Calculated properties

Formula; System; Method; Remark; Specific resistance of one spin channel alone (spin up) [fΩ m²]; Specific resistance of one spin channel alone (spin down) [fΩ m²]
Σ17 (223) twin boundary in B20 CoSi; -; r2SCAN + Landauer transport; "this method missed its lab check on pure metals' clean boundaries; a lower structure may exist; sensitive to the cell, as the crystal has few channels; may not be converged"; 81.7; 118
substitutional Co on the Al site at the Σ5(210)[001] symmetric tilt grain boundary of CsCl-type RuAl; 2.51 solute atoms/nm²; r2SCAN + Landauer transport; "this method missed its lab check on pure metals' clean boundaries; the functionals differ widely on the added resistance; what a magnetic solute adds depends strongly on the functional; the functionals differ on the solute's moment; may not be converged"; 4.06; 4.14
substitutional Mn on the Al site of the Σ9(221)[1-10] symmetric tilt grain boundary in CsCl-type NiAl; 4.06 solute atoms/nm²; r2SCAN + Landauer transport; "this method missed its lab check on pure metals' clean boundaries; a lower structure may exist; the functionals differ widely on the added resistance; what a magnetic solute adds depends strongly on the functional; may not be converged"; 2.29; 2.48